Calculated properties

ωB97X-D3(BJ) gives gaseous ReOF2⁻ (triplet, anion of: difluorooxorhenium) (remark: a ground state's spin is unsure) a harmonic vibrational frequency of mode 1 of 6 (ascending order) of 50 cm-1, a harmonic vibrational frequency of mode 2 of 6 (ascending order) of 134 cm-1, a harmonic vibrational frequency of mode 3 of 6 (ascending order) of 271 cm-1, a harmonic vibrational frequency of mode 4 of 6 (ascending order) of 503 cm-1, a harmonic vibrational frequency of mode 5 of 6 (ascending order) of 582 cm-1 and a harmonic vibrational frequency of mode 6 of 6 (ascending order) of 1003 cm-1. LC-ωPBE-D3(BJ)/SMD//B3LYP-D4 predicts that the aqueous cleavage of the Si-H bond of SiH-H on an edge of a ten-atom cage cut from silicon and capped with H, as on a (100) face (a cluster model of silicon) by OH⁻ (3 further explicit waters, etchant at 1 mol/L, associative path) (remark: this method missed its lab check; the change with temperature is unreliable) has a base-10 logarithm of the per-bond Eyring rate in s⁻¹ at 80 °C and an etchant concentration of 1 mol L⁻¹ of 0.3. ωB97M-V/SMD//B3LYP-D4 gives aq. H2O2 oxidation of GeH3-SiH3 (Ge-Si bond, SiGe cluster model) (3 further explicit waters, etchant at 1 mol/L, multistep oxidation) (remark: this method missed its lab check; ωB97M-V's barriers for Ge and SiGe are far above those from measured etch rates) a ΔE‡_elec(gas) contribution to ΔG‡ (25 °C) of 99.1 kJ/mol, a ΔΔG‡_solv (continuum model, 25 °C) of -8.7 kJ/mol, a ΔZPE‡ at 25 °C of -2.5 kJ/mol, a thermal enthalpy component of the free energy barrier at 25 °C of -2.6 kJ/mol and an entropic contribution (−TΔS‡) to the Gibbs free energy of activation at 25 °C of 52.5 kJ/mol. r²SCAN+rVV10 predicts that a 5-atom Co cluster on bare TiC(100) (lowest flat-lying form) has a closest Co···Co contact within the cluster of 2.20 Å, a closest contact with a surface C atom of 1.83 Å, a cluster net charge from Bader analysis of 0.55 e, a net Hirshfeld spin moment of the cluster of 10.2 μ_B and an energy to detach the cluster from the support with its shape held frozen (positive if bound) of 10.58 eV. PBEsol with a finer k-mesh on r²SCAN+rVV10 geometries gives a shorted capacitor of polar (Pca21) Hf0.5Zr0.5O2 (111) between Cu(111) electrodes (6 cation planes thick, ordered alloy, fcc Cu strained to fit the film, abrupt single-domain model, polarization counted from cubic fluorite) (remark: the same calculation in r2SCAN+rVV10 missed its lab check; the electrode is strained by up to 5.7%; includes any change in the interface's bonding) a ferroelectric modulation of the electron barrier height (polarisation away from minus towards the electrode) of 0.13 eV. scalar-relativistic PBE0 gives a pair of neutral Mo and Cd atoms in vacuum (lowest electronic state found, head-on collision, by centre-of-mass energy) (remark: not checked against measurements) a classical turning point at 1 eV of 2.308 Å, a classical turning point at 3 eV of 2.095 Å, a classical turning point at 10 eV of 1.802 Å, a classical turning point at 30 eV of 1.504 Å, a classical turning point at 100 eV of 1.185 Å and a classical turning point at 300 eV of 0.930 Å. ωB97M(2)//PBE0-D3(BJ) predicts that the gas-phase reaction ReCp(CO)2(NCMe) → ReCp(CO)(NCMe) + CO (NCMe: acetonitrile) (remark: not checked against measurements; a ground state's spin is unsure) has a bond dissociation enthalpy at 298 K of 280.6 kJ/mol. rev-vdW-DF2 on r²SCAN+rVV10 geometries predicts that one molecule of NH3 on a freestanding graphene monolayer missing two fused six-membered rings (10 atoms), with one hydrogen atom on each of the 8 pore-edge atoms (remark: r2SCAN+rVV10 missed its lab check on the few such cases measured) has a physical adsorption energy (negative = energetically favorable) of -0.310 eV. r²SCAN+rVV10 gives the flat-layered hexagonal phase of AlN, with out-of-plane buckling not allowed (clamped to the wurtzite phase's (0001) plane at -2% biaxial strain) (remark: not checked against measurements) a unit-cell parameter a of 3.042 Å and a unit-cell dimension along the c axis of 4.504 Å. r²SCAN-D4/SMD//B3LYP-D4 predicts that Cl⁻-mediated splitting of MoO2(OH)-OMoO2OH (MoO3 model cluster) at its Mo–O bond under aqueous conditions (3 further explicit waters, etchant at 1 mol/L, a path on which the metal first binds the new group) (remark: this method missed its lab check; the metal has fewer neighbors than in many solids, so may react far more easily than its film; the metal may hold too few waters; ωB97M-V's barriers on metals are below measured ones; forms with a further bridge, which can be much lower, were left out) has a free energy of activation ΔG_act (25 °C, max. rise from reactants or any prior minimum) of 34.2 kJ/mol and a base-10 logarithm of the per-bond Eyring rate in s⁻¹ at 25 °C and an etchant concentration of 1 mol L⁻¹ of 6.8. PBE0-D3(BJ)//ωB97X-D3(BJ) gives O⁻ production by DEA to gas-phase NiO2 with NiO as the neutral fragment (remark: not checked against measurements; a ground state's spin is unsure) a 0 K thermochemical limit for the reaction of 1.71 eV. PBEsol ΔSCF on HSE06 geometries predicts that a Zr atom (bonded to 6 O at 2.01 to 2.29 Å; 2.2 Å from the defect's centre; 3.7 Å into the orthorhombic Hf0.5Zr0.5O2 from the interface) at an O vacancy (charge +1; spin moment 1 μB; 3.0 Å into the orthorhombic Hf0.5Zr0.5O2 from the interface) in a stack of o-Hf0.5Zr0.5O2(100)/a-SiO2 heterostructure (remark: atoms' shifts narrowly missed their lab check; one small model of the interface; the alloy is an ordered stand-in) has a Zr 3d chemical shift due to initial-state effects, relative to the same atom in the defect-free system of 0.07 eV. DFT-PBEsol predicts that Ru/Si(100)-p(2×2) (single adatom, clean surface with buckled dimers) (including any reaction with the surface) (remark: the same calculation in r2SCAN+rVV10 missed its lab check; it reacts with the surface, and a lower structure may well be missing) has an adatom binding energy Eb, free-atom reference (positive = bound) of 6.11 eV. ωB97M-V//r²SCAN+rVV10 predicts that the reaction O-[C4H12NSi]* + Ru(EtCp)(NC4H4) → O-Ru(NC4H4)* + [C4H12NSi]EtCp (Ru(EtCp)(NC4H4) = (ethylcyclopentadienyl)(pyrrolyl)ruthenium) at a full inhibitor layer of bis(dimethylamino)dimethylsilane (bound by SiMe2(NMe2)2 + H* → SiC4H12N* + C2H7N; 2.1 per nm²) on OH-terminated amorphous SiO2 (4.1 OH nm⁻²) (1.45 nm² cell) (remark: not checked against measurements; a higher saddle may lie on the way; from a constrained structure, not a true saddle; one patch of a glass that a learned potential made; the slab has a lower form) has an ETS relative to the separated reactants of 3.09 eV and an activation energy from the adsorbed state of 3.91 eV. r²SCAN (VASP) predicts that In_Ag at the (111) intrinsic stacking fault in cubic Ag (Fm-3m) (remark: this method missed its lab check; no larger than its uncertainty) has a Δγ per 1% of sites (dilute random solution estimate) of -0.7 mJ/m². rev-vdW-DF2//r²SCAN+rVV10 gives initially bare cubic TaN(100), after adsorbing 15.6 O per nm² (0.77 nm² cell) (remark: a rebuilt layer, which a real surface needn't reach; r2SCAN+rVV10's magnetism here may be an artefact; the slab may be too thin; the starting surface has a lower form) a work function Φ of 6.09 eV and a ΔΦ relative to the unmodified surface of 2.58 eV.